In₂PSb [P3m1], P3m1-type order, 12% pairs of dissimilar atoms; revPBE; calculated band gap: 0.00 eV
AlB₇N₈ [Pmm2]; GFN1-xTB (tight binding) (remark: doubtful: it relaxed to a cell whose proportions differ from the given one's by over 8%); calculated band gap: 1.18 eV
Sn₂MgCdO₆ [R3], (112̄0)-plane biaxial strain: -1.2%; r2SCAN+D3(BJ); mean electron mass: 0.25 m_e
rutile-type ruthenia, uniaxially strained by -0.5% along [001]; PET-MAD-S 1.6 (machine-learned potential) (remark: without LO-TO splitting); top optical phonon: 695 cm-1; vs experimental value: unstrained RuO2 (rutile, P42/mnm): highest zone-centre phonon 716 cm⁻¹ (single crystal, B2g, highest of Raman-active modes only, Raman scattering)